DFT results

Fe4Nb3P4Zr (space group No. 6) was studied in MACE-MPA-0 (machine-learned potential), where its energy of formation equals -0.9 eV/atom.
Within r2SCAN, CCl8Sc5 (space group No. 12) is found to have a density of states within about 0.4 eV of the Fermi level of 0.338 states/eV per atom.
Within PBEsol, Al4Ni2PtRu(110) surface (space group No. 99) (8.5-Å-thick slab) is found to have a work function of 4.9 eV.
Within PBEsol, B2CNi2Sm(100) surface (space group No. 139) (5.4-Å-thick slab) is found to have a density of states within about 0.2 eV of the Fermi level of 1.812 states/eV per atom, a spin polarisation near the Fermi level of 81.29 % and a largest spin moment on one atom of 5.493 μB.
Within SOGGA, Ta_Zr (site 2 of 3) in Al2C4W3Zr3 (space group No. 156) (1 in every 12 substituted) is found to have a density of states within about 0.4 eV of the Fermi level of 0.421 states/eV per atom.
Within PBEsol, AgCa2(100) surface (space group No. 139) (7.3-Å-thick slab) (remark: doubtful) is found to have a density of states within about 0.2 eV of the Fermi level of 0.912 states/eV per atom.
Br_Se in Ag3NO3Se (space group No. 161) (1 in every 4 substituted) was studied in WC (remark: doubtful: it includes the strain energy of another functional's geometry), where its substitution energy equals 2.2 eV.
Within r2SCAN, V_Al^× (next to 12 Al, 1 Ca and 1 Rh) in Al11CaRh (space group No. 2) (supercell size: 26 atoms) is found to have a mean outward shift of the defect site's first shell of neighbours of -0.021 Å and a largest shift of a host atom of 0.173 Å.